Formula; Symmetry; System; expt.; Functional; Result
Pt; Fm-3m; +3% biaxial strain in the (001) plane, other dimensions held; unstrained Pt (Fm-3m): band gap 0 eV (a metal, no gap); r2SCAN; calculated energy band gap 0.00 eV
AgAl; P63/mmc; -; -; r2SCAN; elastic Debye temperature θD 291.2 K
Lu; P63/mmc; at 2 GPa; -; PBEsol; dilatation ΔV/V -3.617 %
rocksalt sodium fluoride; -; -; Poisson's ratio 0.236 (NaCl structure, polycrystal, 298 K, Voigt-Reuss-Hill average of single-crystal constants, from single-crystal elastic constants), longitudinal speed of sound 5.66 km/s (cubic, single crystal, 298 K), transverse speed of sound 3.33 km/s (cubic, single crystal, 298 K), Debye temperature 472 K (from elastic constants); PBEsol; "Poisson's ratio (Hill) 0.235; longitudinal wave velocity of the polycrystalline aggregate 5.747 km s⁻¹; polycrystalline shear wave velocity 3.383 km s⁻¹; elastic Debye temperature θD 482.3 K"
cubic cadmium(II) sulfide; F-43m; -; CdS (P63mc): bulk modulus 59 GPa; PBEsol; B0 62 GPa
δ′-niobium mononitride; -; +2% biaxial strain parallel to (0001), zero out-of-plane strain; -; PBEsol; "bulk resistivity × MFP, basal plane 23.16 10⁻¹⁶ Ω m²; bulk resistivity × MFP, c direction 15.31 10⁻¹⁶ Ω m²; total energy per atom referenced to zero strain 21.04 meV per atom; average in-plane stress (tensile positive) 15.33 GPa"
Nb2MoCN2; P-6m2; -; -; PBEsol; "density 8.425 g/cm^3; average nearest-neighbor distance 2.185 Å; unit-cell edge length a 2.932 Å; cell parameter along the c axis 8.521 Å; average Mo-site bond length (6 nearest neighbors) 2.159 Å"
ZrSiC2; P3m1; +2.4% uniaxial strain along [11-20]; -; PBE; harmonic mean of the directional hole effective masses 0.302 m_e